Simulation summary

crystal; system; functional; remark; result
OH-terminated amorphous SiO2 (4.1 OH nm⁻²); "reaction O-H* + SiH2I2 → O-SiHI2* + H2 at a full inhibitor layer of (dimethylamino)trimethylsilane (bound by SiMe3(NMe2) + H* → SiC3H9* + C2H7N; 2.8 per nm²), less one molecule per cell,, at a gas pressure of 10 Pa, in a 1.45 nm² simulation cell"; transition-state theory on HSE06-D3(BJ)//r²SCAN+rVV10; "not checked against measurements; a higher saddle may lie on the way; an unconfirmed saddle; one patch of a glass that a learned potential made; the slab has a lower form; with estimated vibrations"; "log10 of net reaction events per site per second at 250 °C, disregarding competing reactions -12.8; log10 of net reaction events per site per second at 400 °C, disregarding competing reactions -10.2; log10 of net reaction events per site per second at 550 °C, disregarding competing reactions -8.5"
clean copper (111) surface; "reaction HfCp(OMe)3 → Hf(C5H5)(OMe)2* + OMe* (HfCp(OMe)3 = (cyclopentadienyl)trimethoxohafnium) at a full inhibitor layer of aniline (bound by aniline → C6H6N* + ½ H2; 5.4 per nm²), less one molecule per cell,, at a gas pressure of 10 Pa, in a 1.48 nm² simulation cell"; transition-state theory on optB88-vdW//r²SCAN+rVV10; "not checked against measurements; a structure isn't fully relaxed; from a constrained structure, not a true saddle; the final products' energy is unknown; with estimated vibrations"; "log10 of net reaction events per site per second at 150 °C, disregarding competing reactions -26.0; log10 of net reaction events per site per second at 250 °C, disregarding competing reactions -21.8; log10 of net reaction events per site per second at 350 °C, disregarding competing reactions -18.9"